clean (111) facet of Cu, reaction Ru(tmm)(CO)3 → Ru(CO)3* + tmm* (Ru(tmm)(CO)3 = tricarbonyl(trimethylenemethane)ruthenium) at a full inhibitor layer of butyltrihydroxysilane (bound by Si(nBu)(OH)3 → SiC4H11O3* + ½ H2; 5.4 per nm²), less one molecule per cell,, 1.48 nm² supercell, gas pressure 10 Pa
functional: transition-state theory on optB88-vdW//r2SCAN+rVV10
remark: not checked against measurements; a lower path may exist; a surface atom is drawn up, over an unknown barrier; from a constrained structure, not a true saddle; its electronic state is in doubt; the inhibitors move aside, over an unknown barrier; the reference layer relaxed to a lower form; with estimated vibrations
activation energy for reaction out of the adsorbed state from the Arrhenius equation at 250 °C: 3.79 eV
log10 k_fwd (k_fwd in s⁻¹, adsorbed reactant) at 250 °C: -23.2
log10 of the reactive sticking probability at 250 °C: -36.8

amino-functionalized HfO2(001) (monoclinic phase, μ-NH2 coverage 3.8/nm², μ-OH coverage 3.8/nm²), MoOCl4 adsorbed, 1.06 nm² surface unit cell
functional: rev-vdW-DF2//r2SCAN+rVV10
remark: not checked against measurements; the slab has a lower form
non-dissociative adsorption energy (negative if bound): -0.96 eV

clean (110) facet of W, reaction [C4H9N]H* + HfCl4 → [C4H9N]HfCl3* + HCl at a full inhibitor layer of butylamine (bound by BuNH2 → C4H10N* + ½ H2; 6.1 per nm²), 1.48 nm² supercell, gas pressure 10 Pa
functional: transition-state theory on r2SCAN+rVV10
remark: not checked against measurements; from a constrained structure, not a true saddle; with estimated vibrations
log10 of the first-order pre-exponential factor for reaction of the adsorbed species in s⁻¹ at 250 °C: 11.3

amorphous SiO2 with 4.1 OH per nm², reaction O-[C3H9Si]* + Mo(MeCp)(CO)2(NO) → O-Mo(CO)2(NO)* + [C3H9Si]MeCp (Mo(MeCp)(CO)2(NO) = dicarbonyl(methylcyclopentadienyl)(nitrosyl)molybdenum) at a full inhibitor layer of (dimethylamino)trimethylsilane (bound by SiMe3(NMe2) + H* → SiC3H9* + C2H7N; 2.8 per nm²), 1.45 nm² cell, gas at 10 Pa
functional: transition-state theory on optB88-vdW//r2SCAN+rVV10
remark: not checked against measurements; from a constrained structure, not a true saddle; one patch of a glass that a learned potential made; the slab has a lower form; with estimated vibrations
log10 k_fwd (k_fwd in s⁻¹, adsorbed reactant) at 250 °C: -27.4

clean (0001) facet of Ru, reaction Ru(EtCp)2 → C14H17Ru* + H* (by C-H scission; Ru(EtCp)2 = bis(ethylcyclopentadienyl)ruthenium) at a full inhibitor layer of phenylphosphonic acid (bound by PhPO3H2 → PC6H6O3* + ½ H2; 1.9 per nm²), less one molecule per cell,, 1.57 nm² surface unit cell
functional: r2SCAN+rVV10
interatomic distance between the reacting carbon and hydrogen atoms at the transition state: 1.45 Å
interatomic distance between the reacting hydrogen and ruthenium atoms at the transition state: 1.66 Å
interatomic distance between the reacting carbon and ruthenium atoms at the transition state: 2.18 Å

TiN(111), with a full layer of O in the places of the next N, and H on one O in three, carrying the product of O-H* + RuCpEt(CO)2 → O-RuEt(CO)2* + CpH, reaction RuEt(CO)2* + H2 → RuH(CO)2* + C2H6, 0.93 nm² cell
functional: r2SCAN+rVV10
remark: the precursor's own reaction is doubtful
Ru–H bond length of the newly formed bond in the product: 1.67 Å

amorphous Al2O3 with 7.2 OH per 100 Å² of surface, reaction Mo(CO)6 → Mo(CO)5* + CO at a full inhibitor layer of octylphosphonic acid (bound by OctPO3H2 → OctPO3H2*; 4.5 per nm²), less one molecule per cell,, 1.11 nm² surface unit cell
functional: optB88-vdW//r2SCAN+rVV10
remark: not checked against measurements; one patch of a glass that a learned potential made; the reference layer relaxed to a lower form; the slab has a lower form
ΔE_rxn (separated reactants → adsorbed products): 1.03 eV

wurtzite-type CoO(0001) surface with a bridging OH coverage of 5.7 nm⁻² (model of the native oxide of Co), H2O adsorbed on a full inhibitor layer of ethanol (bound by EtOH + OH* → C2H5O* + H2O; 5.7 per nm²), 1.40 nm² supercell, gas pressure 10 Pa
functional: transition-state theory on optB88-vdW//r2SCAN+rVV10
remark: r2SCAN+rVV10 missed its lab check on layers' densities and losses; includes a rearrangement of the surface; the reference surface relaxed to a lower form; this method nearly closes the oxide's gap
log10(equilibrium coverage) of the molecularly adsorbed species at 250 °C, as a fraction of sites and with reactions neglected: -5.8